{"formula": "hexagonal TlV₃O₆(SeO₃)₂", "sg": "P6₃, no. 173", "xc": "r²SCAN+rVV10", "mean Bader charge on thallium atoms [e]": 0.89, "mean Bader charge on vanadium atoms [e]": 2.32, "mean Bader charge on selenium atoms [e]": 2.16, "mean Bader charge on oxygen atoms [e]": -1.02}
{"formula": "tetragonal Ba₂Ag₃AlSn₄", "sg": "P-4m2, no. 115", "xc": "r2SCAN", "mean Bader charge on barium atoms [e]": 1.27, "mean Bader charge on silver atoms [e]": -0.50, "mean Bader charge on aluminum atoms [e]": 0.85, "mean Bader charge on tin atoms [e]": -0.47}
{"formula": "tetragonal BaNiRuP₂", "sg": "I-4m2, no. 119", "xc": "r2SCAN", "mean Bader charge on barium atoms [e]": 1.30, "mean Bader charge on nickel atoms [e]": 0.15, "mean Bader charge on ruthenium atoms [e]": -0.07, "mean Bader charge on phosphorus atoms [e]": -0.69}
{"formula": "LaAsTe", "sg": "Pnma", "xc": "r²SCAN+rVV10", "mean Bader charge on lanthanum atoms [e]": 1.66, "mean Bader charge on arsenic atoms [e]": -0.60, "mean Bader charge on tellurium atoms [e]": -1.06}